Simulation summary

1. CsCa2Cl5 in Immm: r2SCAN+rVV10 shifted to the HSE06 gap refractive index extrapolated to infinite wavelength 1.70, electronic dielectric constant 2.91, real refractive index (589 nm) 1.73, long-wavelength Δn 0.012, birefringence at 589 nm 0.013, Abbe's number 49
2. K3Ti(O2)2F3 in No. 63: r2SCAN shifted to the HSE06 gap RI at 589 nm (along a) 1.69, nb(589 nm) 1.62, n (E ∥ c, λ = 589 nm) 1.50
3. Li4MnSiO6 in No. 5: r2SCAN+U computed minimum vertical gap between the valence and conduction bands 3.16 eV
4. Ti5Pt4Ga in No. 123: r2SCAN computed Eg 0.00 eV
5. Pm6CoCl10 in No. 2: r2SCAN+rVV10 dNN(Pm–Co) 2.58 angstrom, dNN(Pm–Cl) 2.71 angstrom
6. Sc4PdGa in No. 8: r2SCAN N(EF) 0.70 per eV per atom
7. Cd4Al6PoO12 in No. 217: r2SCAN energy above the ground-state hull 0.0 meV per atom, cohesive energy 5.23 eV per atom, ρ 4.59 g cm⁻³, ΔEf with SOC -2.519 eV per atom
8. La3ZnAlS7 in No. 173: r2SCAN per-atom electron population of the occupied La(5d) states 1.7, per-atom electron population of the occupied La(4f) states 0.2, normalized first moment of the occupied La 4f projected density of states about the VBM -1.29 eV, per-atom electron population of the occupied Zn(3d) states 10, normalized first moment of the occupied Zn 3d projected density of states about the VBM -6.61 eV, per-atom electron population of the occupied Al(3p) states 1.6